Within r2SCAN, Ti substituting for Cu at the coincidence interface of Al-terminated θ-CuAl2(001) with Ti(0001) (Cu-site substitution (most open site), one solute atom every 1.08 nm², 3:15 lattice match of surface cells, rotated 15°, Ti under 0.1% and -3.6% strain) (remark: not checked against measurements; an idealized interface, with no sites tried inside the Ti; the partner has distorted; the host has moments that may be an artifact; the interface was relaxed in a higher electronic state) is found to have a segregation energy from a substitutional site in bulk CuAl2 (negative if bound) of -1.29 eV. An O atom (of a hydroxyl; neighbours Ga at 1.93 Å (which has 4 O), Ga at 1.98 Å (4 O); H at 0.975 Å; 0.98 Å from the defect) at interstitial H (charge +1; as a hydroxyl; nearest metals Ga at 2.4 Å, Ga at 2.5 Å, Zn at 2.8 Å, In at 3.4 Å and Zn at 3.5 Å) in amorphous In-Ga-Zn oxide (In:Ga:Zn = 1:3:6) was studied in HSE06 on r2SCAN geometries (remark: such values missed their lab check; a learned potential made the glass), where its quadrupole coupling C_Q of ¹⁷O equals 6.98 MHz and its field-gradient asymmetry η equals 0.77. An ordered monolayer of the phosphonic acid C11H25O4P (R-PO(OH)2 → RPO3H* + ½ H2, R = 11-hydroxyundecyl) on pristine NiAl(110) (areal density 4.33 nm⁻², 1-molecule supercell) was studied in r2SCAN+rVV10 on rev-vdW-DF2 geometries (remark: not checked against measurements), where its reaction energy per molecule (from the uncoated surface and the gas, negative if favourable) equals -3.34 eV and its work function of the uncoated surface equals 4.90 eV. Within r2SCAN+rVV10, a free-standing (01-11) film of 6 cation layers cut from hexagonal (P-3m1) La2O3 (indexed on a 3.9 × 3.9 × 6.1 Å cell, 2×1 cell, with 1 × (3 O replaced by 2 N) on each face per 55 Å² cell) (remark: not checked against measurements) is found to have a mean cation Bader charge in cation layer 1 (counted from the surface, mean of both faces) of 1.94 e, a mean cation Bader charge in cation layer 2 (counted from the surface, mean of both faces) of 2.04 e and a mean cation Bader charge in cation layer 3 (counted from the surface, mean of both faces) of 2.07 e.